First-principles data

When Li3MnAl2O6 (P-1) is calculated with r2SCAN+U, the mean Bader charge (Li) is 0.90 e, the mean Bader charge (Mn) is 1.78 e, the mean Bader charge (Al) is 2.57 e and the mean Bader charge (O) is -1.60 e.